Computed values

r2SCAN meta-GGA predicts that dangling bond on a silicon atom with two Si and one O nearest neighbors, in the vicinity of the SiO2/Si(001) interface (1.2 Å into the Si from interface 1, total charge 0, reaction: Si• + NH3 → Si-NH2 + H) (remark: one path at one site in one model; the released atom ends up bonded, not free; an end point may not be fully relaxed; more than one step, with one saddle converged; not checked against measurements) has an energy at the top of the minimum-energy path relative to the unreacted neutral dangling bond and isolated NH3 of 0.29 eV.
HSE06 hybrid DFT gives Si• with Ge, O and Si back bonds near the interface of HfO2/SiO2 on Si0.75Ge0.25(001) coherently strained to Si (0.6 Å into the Si0.75Ge0.25 from interface 1, the upper (001) face of Si0.75Ge0.25 against SiO2, total charge 0, reaction: Si• + NH3 → Si-NH2 + H) (remark: one path at one site in one model; the bonds that change differ from those named; the released atom ends up bonded, not free; not checked against measurements) an energy at the top of the minimum-energy path relative to the unreacted neutral dangling bond and isolated NH3 of 0.59 eV.